DFT results

Calculations on interstitial copper in Ni3Si (trinickel silicide) (space group Pm-3m) with r2SCAN (remark: not checked against measurements; it pushes an atom of Ni off its site) yield a Cu defect formation energy (reference: elemental bulk Cu) of 4.06 eV.

With r2SCAN+rVV10, we obtain for one triplet O2 molecule in Na2Si2O5 in the amorphous state (guest in the most stable position of one cell, its centre 2.32 Å from the nearest atom of the empty glass, nearest guest–host pair O–Na at 2.45 Å) (remark: not checked against measurements; a learned potential made the glass; the search can miss sites where the gas takes an electron or reacts) a gas insertion energy E_ins (w.r.t. the free gas, negative for binding) of -0.02 eV and a ZPE correction to the solution energy of 0.04 eV.

With DD-PBE0 on r2SCAN geometries, we obtain for nickel interstitial in amorphous AlN (for q = 0, averaged over cells with only the lowest-energy site of each counted) (remark: not checked against measurements; a learned potential made the glass) a solution energy referenced to the isolated Ni atom of -2.72 eV.

Calculations on an extra Mo atom in amorphous SiOₓ with x = 1.75 (q = +1 e, Fermi level in mid-gap, arithmetic mean over the global-minimum sites of the cells) with DD-PBE0 on r2SCAN geometries (remark: not checked against measurements; the glass is a bond-switching model) yield a solution energy referenced to the isolated Mo atom of -0.78 eV.

With HSE06 on r2SCAN geometries, we obtain for an interstitial silver impurity in amorphous hydrogenated silicon-rich nitride (SiN:H, 13% H) (q = +1 e, Fermi level in mid-gap, arithmetic mean over the global-minimum sites of the cells) (remark: not checked against measurements; the glass is a bond-switching model) a solution energy referenced to the isolated Ag atom of -0.61 eV.

With PBEsol on r2SCAN geometries, we obtain for potassium incorporated on the iridium sublattice in IrSi (iridium monosilicide) (space group Pnma) (remark: not checked against measurements) a K impurity formation energy, referenced to bulk K and bulk Ir of 5.42 eV.

With RPBE on rescaled r2SCAN geometries, we obtain for interstitial F in Nb4N3 (space group I4/mmm) (most stable site, F taken from HF with release of H2) (remark: not checked against measurements; the lowest interstitial has a host atom off its site, which may take a high barrier to reach) a solution energy E_sol excluding zero-point energy of 2.04 eV and an energy of dissolution (r2SCAN ZPVE included) of 1.97 eV.

Calculations on interstitial potassium in Ta4N5 (space group I4/m) with optB86b-vdW on r2SCAN geometries (remark: not checked against measurements) yield a K defect formation energy (reference: elemental bulk K) of 3.82 eV.

With PBEsol on r2SCAN geometries, we obtain for manganese interstitial in amorphous Si3N4 (for q = 0, averaged over cells with only the lowest-energy site of each counted) (remark: not checked against measurements; a learned potential made the glass; the guest binds to a flaw of the glass in some cells; this method may prefer other sites) a solution energy with respect to elemental bulk Mn of 0.90 eV and a solution energy referenced to the isolated Mn atom of -3.65 eV.

Calculations on hafnium interstitial in amorphous TaC (starting positions at the largest voids, after relaxation, mean over sites) with PBEsol on r2SCAN geometries (remark: not checked against measurements; a learned potential made the glass; the glass settled further at some sites) yield a solution energy with respect to elemental bulk Hf of -2.35 eV.

Calculations on an extra Sn atom in amorphous W39Si23N38 (relaxed from the largest voids, mean over sites) with PBEsol on r2SCAN geometries (remark: not checked against measurements; a learned potential made the glass; an estimate, as the glass settled further at some sites; the glass settled further at some sites) yield a solution energy with respect to elemental bulk Sn of 0.68 eV.

Calculations on an excess Rh atom in BPSG with B:P:Si = 3:2:14 (for q = 0, averaged over cells with only the lowest-energy site of each counted) with PBEsol on r2SCAN geometries (remark: not checked against measurements; the glass is a bond-switching model) yield a solution energy with respect to elemental bulk Rh of 3.82 eV and a solution energy referenced to the isolated Rh atom of -2.85 eV.

Calculations on interstitial indium in Ta2C (tantalum hemicarbide) (space group P-3m1) with RPBE on r2SCAN geometries (remark: not checked against measurements; it pushes an atom of C off its site) yield an In defect formation energy (reference: elemental bulk In) of 8.79 eV.

With PBEsol on r2SCAN geometries, we obtain for nickel interstitial in amorphous GeO2 (q = +3 e, Fermi level in mid-gap, arithmetic mean over the global-minimum sites of the cells) (remark: not checked against measurements; a learned potential made the glass; charge or spin leaves the guest in some cells; an electronic state is unsure) a solution energy with respect to elemental bulk Ni of 3.74 eV and a solution energy referenced to the isolated Ni atom of -1.72 eV.

Calculations on germanium interstitial in amorphous Ta2O5 (q = +1 e, Fermi level in mid-gap, arithmetic mean over the global-minimum sites of the cells) with DD-PBE0 on r2SCAN geometries (remark: not checked against measurements; a learned potential made the glass; charge or spin leaves the guest in some cells) yield a solution energy referenced to the isolated Ge atom of -2.98 eV.

With r2SCAN, we obtain for an extra Ag atom in amorphous SiOₓ with x = 1.5 (charge 0, mean over cells' lowest sites) (remark: not checked against measurements; the glass is a bond-switching model; charge or spin leaves the guest in some cells) a solution energy with respect to elemental bulk Ag of 2.19 eV and a solution energy referenced to the isolated Ag atom of -0.68 eV.

Calculations on scandium incorporated on the hafnium sublattice in HfC (hafnium monocarbide) (space group Fm-3m) (element-rich limits at μi = μi(pure element) or where a vacancy formation energy reaches zero, other compounds neglected) with PBEsol on r2SCAN geometries (remark: not checked against measurements) yield a solution energy of Sc under Hf-rich conditions, relative to bulk Sc of 0.29 eV and a solution energy of Sc under C-rich conditions, relative to bulk Sc of -0.93 eV.

With rev-vdW-DF2 on r2SCAN+rVV10 geometries, we obtain for one NO molecule in p-OSG (SiCOH) with 2 CH3 per 3 Si (cell composition Si27C18O45H54) (guest in the most stable position of one cell, its centre 2.82 Å from the nearest atom of the empty glass, nearest guest–host pair N–H at 2.67 Å) (remark: not checked against measurements; the glass is a bond-switching model; the search can miss sites where the gas takes an electron or reacts) a gas insertion energy E_ins (w.r.t. the free gas, negative for binding) of -0.24 eV.

Calculations on calcium interstitial in amorphous Si2N2O (for q = 0, averaged over cells with only the lowest-energy site of each counted) with PBEsol on r2SCAN geometries (remark: not checked against measurements; a learned potential made the glass; the guest binds to a flaw of the glass in some cells; the glass settled further in some cells) yield a solution energy with respect to elemental bulk Ca of -2.45 eV and a solution energy referenced to the isolated Ca atom of -4.56 eV.

Calculations on Ni on Nb's site in NbN (space group P-6m2) with optB86b-vdW on r2SCAN geometries (remark: not checked against measurements) yield a Ni impurity formation energy, referenced to bulk Ni and bulk Nb of 3.46 eV.

Calculations on interstitial tungsten in ZrC (zirconium monocarbide) (space group Fm-3m) with PBEsol on r2SCAN geometries (remark: not checked against measurements) yield a W defect formation energy (reference: elemental bulk W) of 8.96 eV.

With RPBE on r2SCAN geometries, we obtain for zirconium incorporated on the titanium sublattice in Ti2N (dititanium nitride) (space group P4_2/mnm) (element-rich limits at μi = μi(pure element) or where a vacancy formation energy reaches zero, other compounds neglected) (remark: not checked against measurements) a solution energy of Zr under Ti-rich conditions, relative to bulk Zr of 0.50 eV and a solution energy of Zr under N-rich conditions, relative to bulk Zr of -1.27 eV.

Calculations on yttrium incorporated on the molybdenum sublattice in MoP (molybdenum phosphide) (space group P-6m2) with optB86b-vdW on r2SCAN geometries (remark: not checked against measurements) yield an Y impurity formation energy, referenced to bulk Y and bulk Mo of 0.35 eV.

With r2SCAN, we obtain for Ru on Nb's site in NbAl3 (space group I4/mmm) (remark: not checked against measurements) a Ru impurity formation energy, referenced to bulk Ru and bulk Nb of 0.67 eV.